Simulation summary

1. an As vacancy with added H near the interface of Al2O3 on Ga-terminated GaAs(001), 1.7 Å into the GaAs from interface 1, the upper cation-terminated (001) face of GaAs against Al2O3: r²SCAN (remark: one site in one model; includes a wider rearrangement of the stack; the passivant doesn't stay bonded at the defect; its depth differs with its charge; not checked against measurements) binding energy (positive if bound) relative to interstitial H 8.1 Å into the GaAs (Fermi level at the VBM of GaAs) 1.30 eV, binding energy (positive if bound) relative to interstitial H 8.1 Å into the GaAs (Fermi level at mid-gap of GaAs) 1.96 eV, binding energy (positive if bound) relative to interstitial H 8.1 Å into the GaAs (Fermi level at the CBM of GaAs) 1.91 eV